DFT results

6R-plumbous iodide (#166)
functional: r2SCAN+rVV10
magnetic moment per atom: 0.0 Bohr magnetons per atom